{"compound": "Sn2PdAu", "space_group": "P-3m1", "system": "Ge_Pd defect, 1 in 9", "method": "DFT (PBE)", "unit-cell edge length a [angstrom]": 4.269, "cell parameter along the c axis [angstrom]": 5.672, "mean dopant-site bond length (CN = 8) [angstrom]": 2.866, "volume change per atom [%]": 1.375}
{"compound": "Sn2CuCo", "space_group": "P-3m1", "system": "Zn_Co defect, 16.7% Zn", "method": "DFT (r2SCAN)", "unit-cell edge length a [angstrom]": 4.053, "cell parameter along the c axis [angstrom]": 5.053, "mean dopant-site bond length (CN = 8) [angstrom]": 2.699, "volume change per atom [%]": 2.125}
{"compound": "InScN2", "space_group": "R-3m", "system": "Zr_In defect, 1 in 8", "method": "DFT (PBE)", "unit-cell edge length a [angstrom]": 3.263, "cell parameter along the c axis [angstrom]": 31.89, "mean dopant-site bond length (CN = 6) [angstrom]": 2.270, "volume change per atom [%]": -0.255}
{"compound": "HfZrTi2O8", "space_group": "Imm2", "system": "Bi substituting for Ti (site 2 of 2), 1 in 6", "method": "DFT (PBEsol)", "unit-cell edge length a [angstrom]": 6.727, "unit-cell edge length b [angstrom]": 6.733, "cell parameter along the c axis [angstrom]": 6.265, "mean dopant-site bond length (CN = 6) [angstrom]": 2.193, "volume change per atom [%]": 3.380}